[PET-MAD (a learned potential)] Σ3(112) grain boundary of molybdenum with solute S in interstice 2: E_seg per defect = -1.23 eV, GB energy = -1.03 J/m², volume expansion per unit boundary area = 1.06 Å
[PET-MAD (a learned potential)] a (10-14) grain boundary in Ru, second form, with its roomy atom taken out and its tight atom taken out: E_seg per defect = -1.97 eV, GB energy = 1.91 J/m², volume expansion per unit boundary area = 0.221 Å
[PET-MAD (a learned potential)] S-doped Cu Σ13(320) GB (S_i at site 1 + S_Cu at the open site): E_seg per defect = -0.737 eV, volume expansion per unit boundary area = 1.78 Å
[r²SCAN] S-decorated Ru (11-23) grain boundary (interstitial sites 2 and 3 occupied): E_seg per defect = -2.51 eV, GB energy = -1.04 J/m², volume expansion per unit boundary area = 1.08 Å, specific resistance AR = 0.854 fΩ m²